DFT results

## normal spinel magnesium aluminum oxide, point defect B_{O}
DD-RSH-CAM results
remark: this charge state isn't settled
nearest-neighbor B-Al distance (charge state -3): 1.99 angstrom
Δr(B) from the lattice site, q = -3: 0.24 angstrom